{"compound": "delafossite AuAlO2", "space_group": "R-3m, no. 166", "method": "DFT-r2SCAN", "formation enthalpy [eV/atom]": -2.1}
{"compound": "CaAg2Tl", "space_group": "Pmma", "method": "anisotropic Eliashberg theory in PBEsol", "anisotropic Eliashberg T_c [K]": 0.2}
{"compound": "NaSH", "space_group": "R3m", "method": "HSE06+D3", "average volume per atom [A^3/atom]": 16}
{"compound": "beta-LuAlB4", "method": "DFT-r2SCAN", "formation enthalpy [eV/atom]": -0.5}
{"compound": "triclinic CdReCO6", "space_group": "P-1, no. 2", "method": "DFT-r2SCAN", "calculated density [g/cm3]": 4.23, "atomisation energy per atom [eV/atom]": 5.23}
{"compound": "ThTc2", "space_group": "P63/mmc", "method": "DFT-r2SCAN", "calculated energy gap [eV]": 0.0, "observed": "band gap 0 eV (C-14, a metal, no gap)"}
{"compound": "monoclinic Zn2Pt3O8", "space_group": "C2/m, no. 12", "method": "DFT-r2SCAN", "formation enthalpy [eV/atom]": -0.9}
{"compound": "rhombohedral potassium selenocyanate (KSeCN)", "space_group": "R3m, no. 160", "method": "r2SCAN+rVV10", "average volume per atom [A^3/atom]": 24}